Calculated properties

Compound, Symmetry, Case, Functional, Remark, Defect relaxation volume for q = 0 [Å^3], "Biaxial strain coefficient of the defect formation energy ((001) plane, tensile positive), lowest value over all orientations, charge state 0 [meV/%]", "Maximum dE_f/dε over defect orientations for biaxial tensile strain in the (001) plane, charge state 0 [meV/%]", "Rate of change of the formation energy with uniaxial-stress tensile strain along [110], q = 0, lowest value over orientations [meV/%]", "Highest slope of formation energy vs. tensile strain among defect orientations, uniaxial stress along [110], charge 0 [meV/%]"
BN, F-43m, "C on N's site next to interstitial H, in its lowest form at each charge", r²SCAN, not checked against measurements, 3.9, -181, -134, -112, -68